{"compound": "PTO (PbTiO₃)", "space_group": "#194", "system": "on the lattice of BaTiO3", "method": "PET-OMat-S (machine-learned potential)", "remark": "without LO-TO splitting", "maximum zone-center phonon frequency (no LO-TO splitting) [cm⁻¹]": 749, "experiment": "unstrained PbTiO3 (tetragonal, P4mm): highest zone-centre phonon = 794 cm⁻¹ (single crystal, A1(LO3) mode, Raman)"}
{"compound": "NbCoTe₂", "system": "freestanding sheet, -2% biaxial strain in its plane", "method": "MACE-MPA-0 (machine-learned potential)", "frequency of the lowest Γ-point optical mode (negative values denote imaginary frequencies) [cm⁻¹]": 21.78}
{"compound": "TiTaCo2Si2", "space_group": "Pmn21", "system": "+0.5% uniaxial strain along [001]", "method": "DFT (PBEsol)", "DOS near EF (about ±0.4 eV) [states/eV per atom]": 0.645, "ΔE vs. the undeformed cell [meV atom⁻¹]": 0.281, "uniaxial stress σ (positive in tension) [GPa]": 1.429}
{"compound": "RhNiAl₂", "space_group": "#123", "method": "DFT (r2SCAN)", "remark": "without LO-TO splitting", "maximum zone-center phonon frequency (no LO-TO splitting) [cm⁻¹]": 411}
{"compound": "Zr5CuPb3", "space_group": "P63/mcm", "system": "at 2 GPa", "method": "r2SCAN+SOC", "DOS near EF (about ±0.4 eV) [states/eV per atom]": 0.721}
{"compound": "Zr₂TiPdSi₄", "space_group": "#6", "method": "optB86b-vdW", "DOS near EF (about ±0.2 eV) [states/eV per atom]": 0.406}
{"compound": "LiCuClBr", "space_group": "#160", "method": "DFT (PBE)", "cell parameter a [Å]": 4.013, "unit cell dimension c [Å]": 19.31, "calculated density [g/cm^3]": 3.438, "⟨dNN⟩ [Å]": 2.392}
{"compound": "ordered AlSe₀.₅S₀.₅", "space_group": "#187", "system": "-3.6% biaxial strain in the (0001) plane", "method": "HSE06@PBE", "calculated band gap Eg [eV]": 2.22}
{"compound": "nickel digermanide (NiGe₂)", "space_group": "#64", "method": "DFT (LDA)", "DOS near EF (about ±0.4 eV) [states/eV per atom]": 0.372}
{"compound": "CuZn2GaS4", "space_group": "I-42m", "system": "+1.5% uniaxial strain along [001]", "method": "DFT (PBEsol)", "ΔE vs. the undeformed cell [meV atom⁻¹]": 0.797, "uniaxial stress σ (positive in tension) [GPa]": 0.944}
{"compound": "gadolinium oxybromide (GdOBr)", "space_group": "#129", "system": "-3% biaxial strain in the (001) plane", "method": "RPBE+D3(BJ)", "net magnetic moment μ [μB/atom]": 2.33}
{"compound": "Ru₂CoNiGe₄", "space_group": "#166", "method": "DFT (PBEsol)", "cell volume per atom [Å3/atom]": 13.1}
{"compound": "BaSnHf₂O₆", "space_group": "#123", "method": "HSE06@PBE", "calculated band gap Eg [eV]": 4.32}
{"compound": "PtIrGe", "space_group": "#216", "method": "DFT (PBEsol)", "cell volume per atom [Å3/atom]": 15.9}
{"compound": "bismuth sodium titanate (NaBiTi₂O₆)", "space_group": "#146", "system": "at 4 GPa", "method": "DFT (PBE)", "electron band mass [m0]": 1.21}
{"compound": "ordered MoSe₀.₅Te₁.₅", "system": "freestanding sheet, +3% biaxial strain in its plane", "method": "PBE+D3(BJ)", "remark": "doubtful", "E_vac − EF [eV]": 4.55}
{"compound": "Mg5Se2Te3", "space_group": "Cm", "method": "r2SCAN+D4", "calculated band gap Eg [eV]": 2.83}
{"compound": "MgGeCS", "space_group": "#25", "method": "DFT (PBEsol)", "electron band mass [m0]": 0.37}
{"compound": "PbSnHfNbO₆", "space_group": "#216", "method": "DFT (PBEsol)", "cell volume per atom [Å3/atom]": 13.4}
{"compound": "ordered GaP₀.₂As₀.₈", "space_group": "#160", "system": "+0.5% biaxial strain in the (0001) plane", "method": "DFT (r2SCAN)", "cell volume per atom [Å3/atom]": 22.4}
{"compound": "PtCo₃Ge₄", "space_group": "#6", "method": "DFT (PBEsol)", "average of the 10 shortest interatomic distances from the Co site [Å]": 2.578}
{"compound": "Ti₂WSi₂Ge₄", "space_group": "#5", "method": "optB88-vdW", "DOS near EF (about ±0.2 eV) [states/eV per atom]": 0.305}
{"compound": "Cs₂AuInI₆", "space_group": "#31", "method": "DFT (LDA)", "remark": "doubtful: it includes the strain energy of another functional's geometry", "formation energy from the elements [eV atom⁻¹]": -1.06}
{"compound": "ZnGeCSe", "space_group": "I212121", "system": "+4.5% biaxial strain in the (100) plane", "method": "DFT (PBEsol)", "distance from Ge to its farthest first-shell neighbor [Å]": 1.978, "out-of-plane strain normal to (100) [%]": -5.321}